Calculated properties

* methylated a-SiO2 slab modeling SiOCH, bearing 2.8 Si-CH3 groups and 1.4 OH groups per nm², reaction O-H* + Ru(chd)(CO)3 → O-Ru(CO)3(chd·H)* (Ru(chd)(CO)3 = tricarbonyl(1,3-cyclohexadiene)ruthenium) at a full inhibitor layer of acetic acid (bound by AcOH + OH* → C2H3O2* + H2O; 0.7 per nm²), 1.45 nm² cell, gas at 10 Pa: transition-state theory on HSE06-D3(BJ)//r²SCAN+rVV10 (remark: not checked against measurements; a higher saddle may lie on the way; an unconfirmed saddle; one patch of a glass that a learned potential made; the slab may have a lower form; with estimated vibrations) log k (base 10, k in s⁻¹) for the surface reaction from the adsorbed state at 250 °C -16.6